DFT results

According to hybrid DFT (HSE06), the Hf_Al-Si_Al complex in alpha-Al2O3 (R-3c, no. 167) (in its lowest form at each charge) (remark: not checked against measurements) has a lowest principal value of the defect elastic dipole, q = -2, Fermi energy at the valence-band maximum (expansion positive) of 16.2 eV, an elastic dipole P_mid (intermediate eigenvalue, positive for outward expansion of the crystal), charge -2, E_F = VBM of 57.0 eV and an elastic dipole tensor, max. principal value (q = -2, E_F at VBM, > 0 for expansion) of 57.0 eV.
According to hybrid DFT (HSE06), the B_C-Si_C complex in 4H-SiC (in its lowest form at each charge) (remark: not checked against measurements) has a lowest principal value of the defect elastic dipole, q = -1, Fermi energy at the valence-band maximum (expansion positive) of 27.5 eV, an elastic dipole P_mid (intermediate eigenvalue, positive for outward expansion of the crystal), charge -1, E_F = VBM of 28.9 eV and an elastic dipole tensor, max. principal value (q = -1, E_F at VBM, > 0 for expansion) of 33.4 eV.
According to DD-r²SCAN, the Al_Si-B_Si complex in Hf1 O4 Si1 (I41/amd, no. 141) (in its lowest form at each charge) (remark: not checked against measurements) has a lowest principal value of the force dipole tensor at defect charge q = 0 (positive when it dilates the crystal) of -2.6 eV, a P_2 (q = 0), elastic dipole tensor eigenvalue with P_1 ≤ P_2 ≤ P_3 (positive for expansion) of 9.0 eV and a P_1 in the 0 charge state (elastic dipole principal values ordered P_1 ≥ P_2 ≥ P_3, positive for dilatation of the crystal) of 10.3 eV.
At the hybrid DFT (HSE06) level, C on O's site next to Sc on Hf's site in HfO2 (Pca21) (in its lowest form at each charge) (remark: not checked against measurements) shows a lowest principal value of the defect elastic dipole, q = -1, Fermi energy at the valence-band maximum (expansion positive) of -1.1 eV, an elastic dipole P_mid (intermediate eigenvalue, positive for outward expansion of the crystal), charge -1, E_F = VBM of 14.4 eV and an elastic dipole tensor, max. principal value (q = -1, E_F at VBM, > 0 for expansion) of 17.2 eV.
According to DFT (r2SCAN), the As_N-Mg_Ga complex in Ga1 N1 (in its lowest form at each charge) (remark: the pair may not be bound; not checked against measurements) has a lowest principal value of the defect elastic dipole, q = -1, Fermi energy at the valence-band maximum (expansion positive) of 22.4 eV, an elastic dipole P_mid (intermediate eigenvalue, positive for outward expansion of the crystal), charge -1, E_F = VBM of 23.9 eV and an elastic dipole tensor, max. principal value (q = -1, E_F at VBM, > 0 for expansion) of 23.9 eV.
According to hybrid DFT (HSE06), the Ga_Mg-Li_Mg complex in Mg1 O1 (in its lowest form at each charge) (remark: the supercell may bias an open shell's anisotropy; not checked against measurements) has a lowest principal value of the defect elastic dipole, q = +1, Fermi energy at the valence-band maximum (expansion positive) of -1.2 eV, an elastic dipole P_mid (intermediate eigenvalue, positive for outward expansion of the crystal), charge +1, E_F = VBM of -1.2 eV and an elastic dipole tensor, max. principal value (q = +1, E_F at VBM, > 0 for expansion) of 0.6 eV.
At the DD-r²SCAN level, Bi on Si's site next to N on Si's site in diamond cubic Si (Fd-3m) (in its lowest form at each charge) shows a lowest principal value of the force dipole tensor at defect charge q = 0 (positive when it dilates the crystal) of -12.3 eV, a P_2 (q = 0), elastic dipole tensor eigenvalue with P_1 ≤ P_2 ≤ P_3 (positive for expansion) of -12.3 eV and a P_1 in the 0 charge state (elastic dipole principal values ordered P_1 ≥ P_2 ≥ P_3, positive for dilatation of the crystal) of 9.0 eV.
According to DD-r²SCAN, the Be_C-O_C complex in C (Fd-3m, no. 227) (in its lowest form at each charge) has a lowest principal value of the defect elastic dipole, q = -1, Fermi energy at the valence-band maximum (expansion positive) of 6.2 eV, an elastic dipole P_mid (intermediate eigenvalue, positive for outward expansion of the crystal), charge -1, E_F = VBM of 9.5 eV and an elastic dipole tensor, max. principal value (q = -1, E_F at VBM, > 0 for expansion) of 33.4 eV.
According to DFT (r2SCAN), the Sn_In-O_i complex in bixbyite In2O3 (in its lowest form at each charge) (remark: the pair may not be bound; the supercell may bias an open shell's anisotropy; not checked against measurements) has a lowest principal value of the defect elastic dipole, q = +2, Fermi energy at the valence-band maximum (expansion positive) of 5.1 eV, an elastic dipole P_mid (intermediate eigenvalue, positive for outward expansion of the crystal), charge +2, E_F = VBM of 9.0 eV and an elastic dipole tensor, max. principal value (q = +2, E_F at VBM, > 0 for expansion) of 14.2 eV.
At the DD-r²SCAN level, the Ti_Al-Y_Al complex in Al1 N1 (in its lowest form at each charge) (remark: not checked against measurements) shows a lowest principal value of the defect elastic dipole, q = +1, Fermi energy at the valence-band maximum (expansion positive) of 20.1 eV, an elastic dipole P_mid (intermediate eigenvalue, positive for outward expansion of the crystal), charge +1, E_F = VBM of 20.3 eV and an elastic dipole tensor, max. principal value (q = +1, E_F at VBM, > 0 for expansion) of 21.7 eV.
At the DFT (r2SCAN) level, the Mg_Zr-Ta_Zr complex in m-ZrO2 (in its lowest form at each charge) (remark: the supercell may bias an open shell's anisotropy; not checked against measurements) shows a lowest principal value of the defect elastic dipole, q = -2, Fermi energy at the valence-band maximum (expansion positive) of -8.5 eV, an elastic dipole P_mid (intermediate eigenvalue, positive for outward expansion of the crystal), charge -2, E_F = VBM of -4.1 eV and an elastic dipole tensor, max. principal value (q = -2, E_F at VBM, > 0 for expansion) of 3.0 eV.
According to DD-r²SCAN, the B_Si-Sn_Si complex in α-quartz SiO2 (in its lowest form at each charge) (remark: not checked against measurements) has a lowest principal value of the defect elastic dipole, q = -1, Fermi energy at the valence-band maximum (expansion positive) of -4.8 eV, an elastic dipole P_mid (intermediate eigenvalue, positive for outward expansion of the crystal), charge -1, E_F = VBM of -0.9 eV and an elastic dipole tensor, max. principal value (q = -1, E_F at VBM, > 0 for expansion) of 4.6 eV.
At the DFT (r2SCAN) level, the Zr_Ge-Va_Ge complex in rutile GeO2 (in the lowest form on its migration path) (remark: a rival form or path lies close; not checked against measurements) shows a lowest principal value of the defect elastic dipole, q = -4, Fermi energy at the valence-band maximum (expansion positive) of 21.3 eV, an elastic dipole P_mid (intermediate eigenvalue, positive for outward expansion of the crystal), charge -4, E_F = VBM of 33.6 eV and an elastic dipole tensor, max. principal value (q = -4, E_F at VBM, > 0 for expansion) of 36.6 eV.
According to hybrid DFT (HSE06), the Mg_Ga-N_As complex in As1 Ga1 (in its lowest form at each charge) has a lowest principal value of the defect elastic dipole, q = -1, Fermi energy at the valence-band maximum (expansion positive) of -12.0 eV, an elastic dipole P_mid (intermediate eigenvalue, positive for outward expansion of the crystal), charge -1, E_F = VBM of -12.0 eV and an elastic dipole tensor, max. principal value (q = -1, E_F at VBM, > 0 for expansion) of -9.0 eV.
At the hybrid DFT (HSE06) level, the Mg_Sc-H_i complex in bixbyite Sc2O3 (in its lowest form at each charge) (remark: the pair may not be bound; not checked against measurements) shows a lowest principal value of the defect elastic dipole, q = -2, Fermi energy at the valence-band maximum (expansion positive) of 2.1 eV, an elastic dipole P_mid (intermediate eigenvalue, positive for outward expansion of the crystal), charge -2, E_F = VBM of 4.0 eV and an elastic dipole tensor, max. principal value (q = -2, E_F at VBM, > 0 for expansion) of 5.5 eV.
According to hybrid DFT (HSE06), Cl on O's site next to a vacancy of O in Cu2O (Pn-3m) (in its lowest form at each charge) (remark: the supercell may bias an open shell's anisotropy; not checked against measurements) has a lowest principal value of the force dipole tensor at defect charge q = 0 (positive when it dilates the crystal) of -8.7 eV, a P_2 (q = 0), elastic dipole tensor eigenvalue with P_1 ≤ P_2 ≤ P_3 (positive for expansion) of -8.4 eV and a P_1 in the 0 charge state (elastic dipole principal values ordered P_1 ≥ P_2 ≥ P_3, positive for dilatation of the crystal) of 1.4 eV.
At the hybrid DFT (HSE06) level, Zn on Al's site in rhombohedral LaAlO3 (R-3c) (in its lowest form at each charge) (remark: rough, as the host's stress is far from linear; the supercell may bias an open shell's anisotropy; not checked against measurements) shows a lowest principal value of the defect elastic dipole, q = +1, Fermi energy at the valence-band maximum (expansion positive) of 4.6 eV, an elastic dipole P_mid (intermediate eigenvalue, positive for outward expansion of the crystal), charge +1, E_F = VBM of 11.0 eV and an elastic dipole tensor, max. principal value (q = +1, E_F at VBM, > 0 for expansion) of 13.1 eV.
According to hybrid DFT (HSE06), the Ga_P defect in Ga1 P1 (in its lowest form at each charge) (remark: not checked against measurements) has a lowest principal value of the defect elastic dipole, q = -1, Fermi energy at the valence-band maximum (expansion positive) of 0.5 eV, an elastic dipole P_mid (intermediate eigenvalue, positive for outward expansion of the crystal), charge -1, E_F = VBM of 6.8 eV and an elastic dipole tensor, max. principal value (q = -1, E_F at VBM, > 0 for expansion) of 6.8 eV.
According to hybrid DFT (HSE06), the Cl_O-Zn_Ga complex in β-Ga2O3 (C2/m, no. 12) (in its lowest form at each charge) (remark: not checked against measurements) has a lowest principal value of the defect elastic dipole, q = +2, Fermi energy at the valence-band maximum (expansion positive) of 6.6 eV, an elastic dipole P_mid (intermediate eigenvalue, positive for outward expansion of the crystal), charge +2, E_F = VBM of 18.5 eV and an elastic dipole tensor, max. principal value (q = +2, E_F at VBM, > 0 for expansion) of 20.9 eV.
At the hybrid DFT (HSE06) level, the Cd_Ge defect in Ge (in its lowest form at each charge) shows a lowest principal value of the defect elastic dipole, q = -1, Fermi energy at the valence-band maximum (expansion positive) of 0.4 eV, an elastic dipole P_mid (intermediate eigenvalue, positive for outward expansion of the crystal), charge -1, E_F = VBM of 7.6 eV and an elastic dipole tensor, max. principal value (q = -1, E_F at VBM, > 0 for expansion) of 7.6 eV.
At the DFT (r2SCAN) level, the N_O-Y_Zr complex in Hf1 O4 Zr1 (Pc, no. 7) (an ordered alloy, in its lowest form at each charge) (remark: the supercell may bias an open shell's anisotropy; not checked against measurements) shows a lowest principal value of the defect elastic dipole, q = +1, Fermi energy at the valence-band maximum (expansion positive) of 7.6 eV, an elastic dipole P_mid (intermediate eigenvalue, positive for outward expansion of the crystal), charge +1, E_F = VBM of 15.2 eV and an elastic dipole tensor, max. principal value (q = +1, E_F at VBM, > 0 for expansion) of 23.3 eV.
According to DD-r²SCAN, the Al_Si-B_Si complex in beta-Si3N4 (in its lowest form at each charge) (remark: the pair may not be bound; not checked against measurements) has a lowest principal value of the defect elastic dipole, q = -2, Fermi energy at the valence-band maximum (expansion positive) of -5.5 eV, an elastic dipole P_mid (intermediate eigenvalue, positive for outward expansion of the crystal), charge -2, E_F = VBM of -2.3 eV and an elastic dipole tensor, max. principal value (q = -2, E_F at VBM, > 0 for expansion) of -1.0 eV.